Crystal & Case & Method & Remark & Result \\
\hline
amorphous SiO2 with 4.1 OH per nm² & reaction (O)2GaMe* + H2O → (O)2Ga(OH)* + CH4 (co-reactant's ligand exchange; following O-H* + GaMe3 → O-GaMe2* + CH4 and then O-H* + O-GaMe2* → (O)2GaMe* + CH4; the grafted Ga is bonded to two O of the surface), 1.45 nm² cell & HSE06-D3(BJ)//r²SCAN+rVV10 with a CCSD(T) cluster correction & not checked against measurements; one patch of a glass that a learned potential made & energy change on reactant adsorption (adsorbed minus separated) -1.03 eV; ΔE_rxn (separated reactants → separated products) -0.60 eV; E(adsorbed products before desorption) − E(separated reactants) -0.76 eV; energy required to desorb the gaseous product 0.15 eV \\
Si(100)-(2×1), with one H on each dimer atom & reaction Si-H* + Si(OEt)4 → Si-OEt* + SiH(OEt)3 (ligand's swap with surface hydrogen), 1.18 nm² cell & RPBE//r²SCAN+rVV10 & not checked against measurements & energy change on reactant adsorption (adsorbed minus separated) 0.36 eV; ΔE_rxn (separated reactants → separated products) 0.30 eV; energy of the separated products relative to the separated reactants for the best site identified 0.32 eV; E(adsorbed products before desorption) − E(separated reactants) 0.68 eV; energy required to desorb the gaseous product -0.39 eV \\
clean (111) surface of germanium in its 2×2 adatom reconstruction & reaction InCl3(g) → InCl2* + Cl* (dissociative adsorption; InCl2 goes to the Ge rest atom and Cl to the Ge adatom) at an adatom and the nearest rest atom (bare Ge and bare Ge), 1.66 nm² cell & rev-vdW-DF2//r²SCAN+rVV10 & not checked against measurements & energy of adsorption before reaction, with negative values for bound states -1.86 eV; ΔE_rxn from the separated reactants to the product -1.51 eV \\
amorphous Si3N4 with 4.3 NH2 and 4.3 NH per nm² & reaction N-H* + InMe3 → N-InMe2* + CH4 (first ligand exchange), 1.16 nm² cell & RPBE//r²SCAN+rVV10 & not checked against measurements; one patch of a glass that a learned potential made & energy change on reactant adsorption (adsorbed minus separated) 0.04 eV; energy of the separated products relative to the separated reactants for the best site identified -0.83 eV \\